Calculated properties

GeO$_{2}$/Ge(001), Ge atom (bonded to 4 Ge at 2.43 to 2.46 Å; 2.8 Å from the defect's centre; 8.0 Å into the Ge from the interface) at interstitial H (charge -1; 7.8 Å into the Ge from the interface) in a stack by HSE06 ΔSCF (remark: atoms' shifts narrowly missed their lab check; one small model of the interface) => Ge 2p chemical shift relative to the same atom in the absence of the defect -0.39 eV
4H-SiC, substitutional As impurity at the Si site next to a substitutional F impurity at the C site, 4H polytype, charge +1, spin 1/2, on the hexagonal site of Si and the quasi-cubic site of C, about C1 symmetry, nucleus: Si with 4 C at 1.88 to 1.90 Å, 3.11 Å from the atom with the most spin by r²SCAN on HSE06 geometries => net spin within the atom's Voronoi cell 0.011 electrons